First-principles data

At the DFT-r2SCAN level, Sb on Ge's site next to a vacancy of Ge in rutile GeO2 (space group P42/mnm) (remark: the host may rearrange around Sb_Ge–v_Ge(0)) shows a charge-state transition level (0/2-) referenced to the VBM of 0.46 eV.
According to r2SCAN with HSE06 band edges, C replacing O in B-Ta2O5 (site 8f at 0.11 0.45 0.97) has a charge-state transition level (4+/2+) referenced to the VBM of 2.95 eV, a charge-state transition level (4+/2+) under the CBM of 1.74 eV, a charge-state transition level (2+/+) referenced to the VBM of 3.23 eV and a charge-state transition level (2+/+) under the CBM of 1.46 eV.
According to PBE0, an oxygen divacancy (V_O–V_O) in rutile SnO2 (remark: v_O–v_O(+4) may not be converged) has a charge-state transition level (4+/2+) referenced to the VBM of 1.54 eV.
At the r2SCAN with HSE06 band edges level, Y on Sc's site in Y3ScO6 (space group Ia-3) (remark: Its formation energy is below zero at every Fermi level, so either the crystal takes up this defect in bulk, or a competing phase that would limit it isn't listed) shows a charge-state transition level (0/-) referenced to the VBM of 5.14 eV, a charge-state transition level (0/-) under the CBM of 0.22 eV, a charge-state transition level (-/2-) referenced to the VBM of 5.28 eV and a charge-state transition level (-/2-) under the CBM of 0.09 eV.